When Na4GeO3 (space group No. 9) is calculated with PBEsol, the mean separation ⟨d⟩ between germanium and its 3 closest neighbors is 1.849 Å.
When a silicon atom occupying a gallium lattice site (site 2 of 3) in In3Ga3As5Sb (space group No. 6) (1 in 6) is calculated with PBE, the length of lattice vector a is 7.436 Å, the unit cell dimension b is 4.292 Å, the unit-cell edge length c is 10.44 Å, the average distance from the dopant site to its 4 nearest neighbors is 2.478 Å and the relative change in volume per atom is 0.234 %.
We ran PBEsol on a (11-20) slab of ZrCrCN (space group No. 156) (6.0 Å film) and found that its total magnetic moment per atom is 0.04 Bohr magnetons per atom.
We ran LDA on HfNbSnS6 (space group No. 156) and found that its density of states within about 0.4 eV of the Fermi energy is 0.258 states/eV per atom.
When a thin (100)-oriented layer of ZrO2 (zirconia) (about 9 Å thick) is calculated with PBE, the computed band-gap energy is 2.88 eV.
In experiments on Ag (Fm-3m), the mean surface energy is 1.14 J/m² (crystal-vapor). When a (0001) slab of 4H hexagonal silver (7.3 Å film) is calculated with EAM (force field), the surface formation energy is 0.62 J/m^2.
When spinel CdIn2O4 (space group Fd-3m) is calculated with PBE, the computed band-gap energy is 0.92 eV.
We ran PBE on I substituting for Se (next to 4 Zn) in CdZn3Se4 (space group Pmm2) (under +1.2% of biaxial strain in the (100) plane ({110} on the underlying cubic axes), 1 in 16) (remark: doubtful) and found that its ΔE_sub is 1.30 eV.